Simulation summary

* RuCoGaGe (F-43m), (110) surface, 4.2 Å film: PBEsol+SOC (remark: doubtful) magnetic moment 0.26 μB per atom
* tetragonal La2Cr2CSi2 (I4/mmm, tetragonal): r2SCAN volume per atom 18.9 Å^3/atom
* orthorhombic TiTe(0 1 0) (Pnma, orthorhombic), 11.0 Å film: HISS+SOC ionization potential 4.60 eV
* CaIn2PbCl6 (R3): r2SCAN a-axis lattice constant 7.704 Å, c-axis length 18.61 Å
* tetragonal MnFe2Ni2 (P4/mmm, tetragonal), Fe-site Cr (Cr_Fe) (next to 4 Fe, 4 Mn and 4 Ni), 25% Cr: PBEsol (remark: doubtful) electronic density of states near the Fermi level (within about 0.4 eV) 1.091 states/eV per atom, spin polarisation of the electronic states near the Fermi level 1.19 %, total magnetic moment per cell 8.14 μB, largest atomic spin magnetic moment 2.486 μB
* orthorhombic CeU3B3C5 (Pmm2, orthorhombic): MS-B86bl (remark: doubtful: it includes the strain energy of another functional's geometry) formation enthalpy -0.30 eV per atom
* trigonal CdHgS2(11-20) (P3m1, trigonal), 10.4 Å film: HSE12s conduction band minimum below the vacuum level 4.24 eV
* monoclinic SrPb2O2Cl2 (C2/m, monoclinic), sheet, 2 layers: r²SCAN+rVV10 ionization potential 6.28 eV
* trigonal Ca2PbI6 (P-31m, trigonal), neutral Ca vacancy (V_Ca), 27-atom cell: HSE06+D3(BJ) (remark: doubtful) total magnetic moment per cell 0.249 μB, largest atomic spin magnetic moment 0.014 μB
* LiNbO3-type ZnTiO3, Zn-site Ca (Ca_Zn), 1 in 8: HSE06 calculated maximum gap around the Fermi energy 4.477 eV, calculated electronic gap between occupied and empty levels 4.477 eV; vs experiment: undoped ZnTiO3 (R-3): band gap = 3.06 eV
* L12-ordered CoPt3, Co-site Rh (Rh_Co), 1 in 8: PBEsol (remark: doubtful) total magnetic moment per cell 20.07 μB
* orthorhombic Ba2Pt5Au5 (Pmmm, orthorhombic), Au-site Cu (Cu_Au) (6-fold site), 1 in 10: HSE06 (remark: doubtful: it includes the strain energy of another functional's geometry) substitutional energy 0.06 eV
* triclinic NiAu5In4 (P-1, triclinic): SOGGA electronic density of states near the Fermi level (within about 0.4 eV) 0.407 states/eV per atom
* monoclinic In3P2As (Pm, monoclinic), P-site Sb (Sb_P) (site 3 of 4), 25% Sb: PBEsol calculated electronic gap between occupied and empty levels 0.000 eV
* Fe8Al3 (R-3m), (10-11) surface, 3.4 Å film: r2SCAN work function Φ 4.00 eV
* tetragonal Zr3MoRh2 (P4/mmm, tetragonal), neutral Rh vacancy (V_Rh), 24-atom cell: r2SCAN mean outward displacement of first-shell atoms from the defect site -0.018 Å, maximum host-atom displacement 0.077 Å